First-principles data

Within r²SCAN+rVV10, CaMgBi (I4/mmm) is found to have a unscreened plasma energy of free electrons of 1.95 eV, a least unscreened plasma energy over polarisations of 1.88 eV, a lowest plasmon of 12.43 eV, an interband onset of 0.77 eV, a sunlight absorbed by an opaque piece of 56 % and a daylight through a 10 nm film of 25 %.
Within r²SCAN+rVV10, Cs2RaI4 (C2/m) is found to have an electron density of states mass of 0.68 m_e, an effective density of conduction states at 300 K of 1.4e+19 per cm³, a distance to the next conduction band of 1.17 eV, a hole mass of 1.2 m_e, a hole density of states mass of 1.5 m_e and an effective density of valence states at 300 K of 4.6e+19 per cm³.
Ca2YMg9 (R-3m) was studied in r2SCAN, where its permittivity at 633 nm (ε1) equals -9.3 and its permittivity at 633 nm (ε2) equals 14.
LaIn4 (Imma) was studied in r2SCAN, where its permittivity at 633 nm (ε1) equals -17 and its permittivity at 633 nm (ε2) equals 24.
Within r2SCAN, Pd6ScO8 (Fm-3m) is found to have a unscreened plasma energy of free electrons of 1.48 eV, a lowest plasmon of 9.23 eV, a sunlight absorbed by an opaque piece of 74 %, a daylight through a 10 nm film of 48 % and a mean interband ε2 from 800 to 2500 nm of 0.94.
Within r2SCAN, Mg2Au3 (I4/mmm) (remark: metallic, and in good metals electrons carry most of the heat) is found to have a bulk over shear modulus of 3.40, a longitudinal sound speed of 3.42 km/s, a transverse sound speed of 1.57 km/s, a mean sound speed of 1.77 km/s, a Debye temperature of 203 K and a minimum lattice thermal conductivity of 0.54 W/(m K).
Within r2SCAN, Ti4Mo5 (C2/m) is found to have a mean Bader basin volume (Ti) of 10.8 Å³ and a mean Bader basin volume (Mo) of 19.9 Å³.
Within r2SCAN, PdPtAu (P3m1) is found to have a mean Bader basin volume (Pd) of 14.8 Å³, a mean Bader basin volume (Pt) of 16.5 Å³ and a mean Bader basin volume (Au) of 16.4 Å³.
Ag6OF4 (Cc) was studied in r2SCAN, where its distance to the next valence band equals 0.06 eV.
ZrMoAl6 (P4/mmm) was studied in r2SCAN, where its plasma frequency equals 2.49 eV, its rms Fermi velocity equals 3.54 ×10⁵ m/s, its resistivity times mean free path equals 31.1 ×10⁻¹⁶ Ω m², its lowest plasma frequency equals 2.41 eV, its highest plasma frequency equals 2.53 eV and its resistivity times mean free path along best axis equals 29.8 ×10⁻¹⁶ Ω m².
Within r²SCAN shifted to the HSE06 gap, ZrPO4 (Cm) is found to have an onset of direct absorption at 1 per μm of 4.83 eV, a calculated onset above band gap of 0.09 eV, an onset of direct absorption at 10 per μm of 5.22 eV, a direct absorption at 589 nm of 0.00 per μm and an efficiency of an ideal solar cell 0.5 μm thick by direct absorption of 0.0 %.
Within r2SCAN, MgMnPt6 (P4/mmm) is found to have a colour CIELAB (L*) of 82, a colour CIELAB (a*) of 4, a colour CIELAB (b*) of -8 and a colour CIELAB (C*) of 9.